ordered Hf0.25Zr0.25Ti0.5S2 (space group Cmm2, no. 35) ((001)-plane biaxial strain: +2%) was studied in GFN1-xTB (tight binding), where its hole effective mass (harmonic mean over directions) equals 0.312 m0, its E_strained − E_unstrained equals 6.463 meV atom⁻¹ and its mean in-plane stress (negative in compression) equals 2.494 GPa.
Within PBEsol, Ba2H3NO6 (space group P-62m, no. 189) (under uniaxial strain of +2% in the [0001] direction) is found to have a hole effective mass (harmonic mean over directions) of 1.329 m0, an E_strained − E_unstrained of 1.005 meV atom⁻¹ and a uniaxial stress (+ tensile, − compressive) of 1.534 GPa.
Within PBEsol, In2Al3NP4 (space group Cm, no. 8) is found to have a hole effective mass (harmonic mean over directions) of 0.427 m0.
MgZn2S2Se (space group P3m1, no. 156) was studied in LAK, where its hole effective mass (harmonic mean over directions) equals 0.443 m0.
Ga5AlAs6 (space group Cm, no. 8) (under uniaxial strain of +0.8% in the [001] direction) was studied in PBEsol, where its hole effective mass (harmonic mean over directions) equals 0.083 m0, its E_strained − E_unstrained equals 0.471 meV atom⁻¹ and its uniaxial stress (+ tensile, − compressive) equals 0.857 GPa.
ZnTeO4 (space group F-43m, no. 216) was studied in MS2 (remark: doubtful), where its hole effective mass (harmonic mean over directions) equals 7.587 m0.
Ga2AlN3 (space group P63mc) (+1.12% shear strain between [0001] and [11-20]) was studied in PBEsol, where its hole effective mass (harmonic mean over directions) equals 0.573 m0, its E_strained − E_unstrained equals 0.415 meV atom⁻¹ and its stress in shear equals 1.073 GPa.
In experiments on unstrained TiO2 (anatase, I41/amd), the hole mass is 0.8 m_e (298 K). Within r²SCAN, rutile titanium dioxide ((001)-plane biaxial strain: +0.75%) is found to have a hole effective mass (harmonic mean over directions) of 3.146 m0, an E_strained − E_unstrained of 1.378 meV atom⁻¹ and a mean in-plane stress (negative in compression) of 2.791 GPa.
lithium gallate (space group P4/mmm, no. 123) (+1.6% strain along [001], no Poisson relaxation) was studied in LDA, where its hole effective mass (harmonic mean over directions) equals 1.134 m0, its E_strained − E_unstrained equals 3.445 meV atom⁻¹ and its uniaxial stress (+ tensile, − compressive) equals 8.789 GPa.
Within r²SCAN, ordered TiSi0.5Ge0.5O4 (space group Immm, no. 71) ((001)-plane biaxial strain: +0.5%) is found to have a hole effective mass (harmonic mean over directions) of 1.673 m0, an E_strained − E_unstrained of 1.086 meV atom⁻¹ and a mean in-plane stress (negative in compression) of 3.638 GPa.
ScSb3Se2Te4 (space group Pm, no. 6) was studied in PBE, where its hole effective mass (harmonic mean over directions) equals 0.134 m0.
Within PBE, ordered PbHf0.5Ti0.5O3 (space group P4mm, no. 99) is found to have a hole effective mass (harmonic mean over directions) of 0.513 m0.
Within PBE, ScAl2N3 (space group P63mc) is found to have a hole effective mass (harmonic mean over directions) of 2.091 m0.
Within PBE, BaSr2Sn3O9 (space group P-3m1, no. 164) (remark: doubtful) is found to have a hole effective mass (harmonic mean over directions) of 1.035 m0.
Within PBEsol, PbMgSeTe (space group R3m) is found to have a hole effective mass (harmonic mean over directions) of 0.274 m0.
ordered AlTe0.5Se0.5 (space group R3m, no. 160) was studied in LDA (VWN), where its hole effective mass (harmonic mean over directions) equals 0.297 m0.
Within PBE, Na2YAuCl6 (space group Fm-3m, no. 225) is found to have a hole effective mass (harmonic mean over directions) of 0.825 m0.
ordered In0.5Al0.5S0.75Se0.25 (space group Pm, no. 6) was studied in PBEsol, where its hole effective mass (harmonic mean over directions) equals 0.510 m0.
ordered W0.5Mo0.5Te0.5Se1.5 (space group P1, no. 1) (+2% strain along [001], no Poisson relaxation) was studied in rVV10 (remark: doubtful: it relaxed to a cell whose proportions differ from the given one's by over 8%), where its hole effective mass (harmonic mean over directions) equals 1.028 m0, its E_strained − E_unstrained equals 4.105 meV atom⁻¹ and its uniaxial stress (+ tensile, − compressive) equals 2.827 GPa.
ordered PbHf0.5Zr0.5O3 (space group Fm-3m, no. 225) was studied in rSCAN, where its hole effective mass (harmonic mean over directions) equals 0.493 m0.
Within PBE, ordered Na0.5Li0.5TaO3 (space group R32, no. 155) (under uniaxial strain of +4.5% in the [1-100] direction) (remark: doubtful) is found to have a hole effective mass (harmonic mean over directions) of 3.174 m0.
ordered AlSb0.75P0.25 (space group P-43m, no. 215) (under uniaxial strain of +2% in the [111] direction) was studied in WC, where its hole effective mass (harmonic mean over directions) equals 0.189 m0, its E_strained − E_unstrained equals 3.394 meV atom⁻¹ and its uniaxial stress (+ tensile, − compressive) equals 2.003 GPa.
y-yttrium pyrosilicate (under uniaxial strain of +2% in the [100] direction) was studied in revPBE, where its hole effective mass (harmonic mean over directions) equals 4.555 m0.
When unstrained Se (trigonal, P3121) is measured, the hole mass is 1.4 m_e (density-of-states). Within PBE+D3(BJ), Se (space group P3121) (+1.5% uniaxial strain along [0001], other dimensions held) (remark: doubtful: the k-points may have missed a band edge, or a crossing of bands) is found to have a hole effective mass (harmonic mean over directions) of 0.245 m0.